When F6 Nb1 Sr1 (space group Fm3̄m) is calculated with r²SCAN, the optical reflectance for 589 nm light is 2.750 %, the real refractive index (589 nm) is 1.398, the extinction coefficient at 589 nm is 0.002 and the extinction coefficient at 193 nm is 0.005. When ordered Zr₂PtZn₀.₇₅Hg₀.₂₅ (space group Immm) is calculated with r²SCAN, the volume per atom is 19 A^3/atom. We ran PBEsol+DMFT on C1 Fe2 Ga1 (space group P6̄m2) (ε_biax = -3% in the (101̄0) plane) and found that its maximum long-time d-shell magnetic moment in the paramagnetic phase is 0.643 μ_B, its largest unscreened (instantaneous) d-shell local moment is 1.802 μ_B and its quasiparticle mass enhancement is 1.893. We ran sX-LDA on Bi1 Cs1 H1 In1 (space group P3m1) (+2% biaxial (0001) strain at constant perpendicular cell length) and found that its photon energy at which the absorption coefficient reaches 10 μm⁻¹ is 1.504 eV, its optical reflectance for 589 nm light is 33.59 %, its real refractive index (589 nm) is 3.431, its extinction coefficient at 589 nm is 1.016, its real refractive index (193 nm) is 0.645 and its extinction coefficient at 193 nm is 1.525.